First-principles data

PBE+D3(BJ) gives a Cl atom occupying a S lattice site (next to 3 In) in ordered In$_{0.25}$Ga$_{0.75}$Se$_{0.5}$S$_{0.5}$ (space group P3m1, trigonal) (1 out of 8) (remark: doubtful: the moment doesn't fit the electron count, so bands are partly filled on this k-mesh) a net magnetic moment of the simulation cell (spin only) of 0.670 μB and a highest spin moment of any atom of 0.044 μB.
PBE gives the (001) facet of Pt$_2$Pd$_3$ (space group Immm, orthorhombic) (film thickness 13.9 Å) a calculated band gap of 0.00 eV.
HSE06@PBE predicts that a neutral Se-on-Te antisite in ordered ZnSe$_{0.5}$Te$_{0.5}$ (space group P-4m2, tetragonal) (32-atom supercell) has a calculated widest DOS gap near the Fermi level E$_F$ of 1.855 eV and a calculated energy of the lowest unoccupied state relative to the highest occupied state of 1.855 eV. In the lab, undoped ZnSe0.5Te0.5 (alloy, F-43m) shows a band gap of 2.3 eV.
PBE predicts that the neutral Si vacancy (site 3 of 4) in Ir$_2$PtNiSi$_4$ (space group Pm, monoclinic) (32 atoms per supercell, pure elements as reference) has a formation enthalpy of 2.75 eV.
PET-OMat-S (machine-learned potential) gives the neutral In vacancy (site 3 of 4) in In$_2$GaN$_3$ (space group P3m1, trigonal) (36 atoms per supercell, pure elements as reference) a formation enthalpy of 5.87 eV.
PBE+D4 gives Cd2Hg3Se2Te3 (space group Cm) (remark: doubtful: it includes the strain energy of another functional's geometry) a ΔH$_f$ of -0.24 eV/atom.
PET-OMat-S (machine-learned potential) predicts that PdNiGaAl (space group P4mm, tetragonal) has a lowest zone-center optical phonon frequency (negative if imaginary) of 96.05 cm⁻¹.
PBE gives a Cu atom occupying a Zn lattice site (site 1 of 2) in ordered Mg$_{0.25}$Cd$_{0.25}$Zn$_{0.5}$O (space group Pm, monoclinic) (Cu doping level: 12.5%) a net magnetic moment of the simulation cell (spin only) of 0.999 μB and a highest spin moment of any atom of 0.581 μB.
SevenNet-l3i5 (machine-learned potential) gives ScTaGe$_4$ (space group F222, orthorhombic) a shear modulus (VRH average) of 56.09 GPa and a Young's modulus (Voigt–Reuss–Hill average) of 144.4 GPa.
PBE predicts that TiNbO4 (space group Pnc2) has an average DOS within approximately ±0.4 eV of the Fermi level of 0.539 states/eV per atom, a spin polarization around the Fermi energy of 39.01 % and a highest spin moment of any atom of 0.359 μB.
HSE06 gives Sb substituting for Se (site 1 of 6) in HfZrSnSe6 (space group P3m1) (1 in 24) a highest spin moment of any atom of 0.241 μB.
LDA predicts that the neutral Co vacancy in Co$_3$NiSi$_8$ (space group Pm-3m, cubic) (24-atom supercell) has an average DOS within approximately ±0.4 eV of the Fermi level of 0.275 states/eV per atom.
HSE06@PBE gives the (110) facet of thortveitite-type In$_2$Si$_2$O$_7$ (film thickness 15.6 Å) a calculated lowest direct bandgap of 4.324 eV.
PBE+D3 predicts that the (11-20) surface of wurtzite AlSb (space group P63mc) (6.5 Å film) has an IP of 5.05 eV. Experiment gives AlSb (phase not stated) an ionisation energy of 5.22 eV (photothreshold).
PBEsol predicts that an isolated sheet of In$_6$Te$_3$SeS$_2$ (remark: doubtful) has an E$_{vac}$ − E$_{CBM}$ of 4.18 eV.
r2SCAN gives the neutral F vacancy in rutile MgF$_2$ (space group P4$_2$/mnm, tetragonal) (24-atom supercell) a calculated widest DOS gap near the Fermi level E$_F$ of 5.219 eV and a calculated energy of the lowest unoccupied state relative to the highest occupied state of 1.089 eV. Measurements on undoped MgF2 (P42/mnm) find a band gap of 12.2 eV.
PBE predicts that the (110) surface of TiSnSe4 (space group Imma) (5.3 Å film) has a surface energy σ of 0.19 J m-2.
PBEsol gives the (100) facet of Ge$_3$C (space group P-4m2, tetragonal) (film thickness 9.1 Å) a surface energy σ of 0.94 J m-2.
PBEsol gives BaSrZr2O6 (space group P4/mmm) a cell length a of 4.157 angstrom, a density of 5.818 g/cm^3, a mean nearest-neighbor separation of 2.242 angstrom and a Zr–neighbour distance averaged over the 6 closest atoms of 2.079 angstrom.
PBE predicts that Fe$_2$CuPdN (space group P4/mmm, tetragonal) has a density of 8.438 g/cm^3, a mean nearest-neighbor separation of 2.086 angstrom, a Cu–neighbour distance averaged over the 2 closest atoms of 1.987 angstrom and a Fe–neighbour distance averaged over the 2 closest atoms of 1.913 angstrom.
PBEsol predicts that a neutral Ge vacancy in Ge3Si3N8 (space group P-6) (42-atom cell, from the pure elements) (remark: doubtful) has a formation enthalpy of 9.38 eV.
HSE06 gives HfSiC$_2$ (space group P3m1, trigonal) a calculated widest DOS gap near the Fermi level E$_F$ of 1.829 eV and a calculated energy of the lowest unoccupied state relative to the highest occupied state of 1.829 eV.
PBEsol gives a thin (010)-oriented layer of WMo$_2$ (≈9-Å-thick layer, film plane {110} in the underlying cubic frame) an average DOS within approximately ±0.2 eV of the Fermi level of 0.920 states/eV per atom.
LDA predicts that an Al atom occupying a Sn lattice site (next to 3 Se) in ordered SnS$_{0.5}$Se$_{0.5}$ (space group Pmn2$_1$, orthorhombic) (Al doping level: 25%) has a calculated energy of the lowest unoccupied state relative to the highest occupied state of 0.000 eV.